Calculations on Tl16Hg7MoTe16 in Cm, monoclinic with r2SCAN+rVV10 yield a bulk modulus of 22 GPa.